| Formula | Space group | Theory | Density of electronic states g(E) within roughly 0.4 eV on either side of the Fermi level [states/eV per atom] |
|---|---|---|---|
| AsCo2MgP | Cm | r²SCAN | 0.518 |